DFT results

According to LAK on r2SCAN geometries, an O atom (bonded to 1 In, 1 Ga and 2 Zn at 1.91 to 2.27 Å) in low-density a-InGaZnO₄ model with ρ = 5.24 g·cm⁻³ (quenched, defect-free, sample ID 6) (remark: such values missed their lab check; a learned potential made the glass) has a NQCC C_Q for ¹⁷O of -3.61 MHz.